Crystal	Case	Method	Remark	¹⁷O quadrupolar coupling constant C_Q [MHz]
a-InGaZnO4 (low density, 5.24 g/cc)	O atom (bonded to 1 In, 1 Ga and 2 Zn at 1.90 to 2.15 Å), quenched structure 3, no defects	HSE06 on r2SCAN geometries	such values missed their lab check; a learned potential made the glass	1.57